Calculated properties

crystal & space group & case & functional & electron work function [eV] \\
\hline
(010) CoTa surface & Cmcm & 12.4 Å film & HISS & 3.8 \\
Pd5Sn & C2/m & (100) surface, 8.3 Å film & HSE06 & 4.8 \\
TiCo2Se3 & P21/m & sheet, 2 layers & r²SCAN+rVV10 & 5.1 \\
(110) AlPd2SbTi2 surface & I-42d & 8.5 Å film & mBEEF & 4.2 \\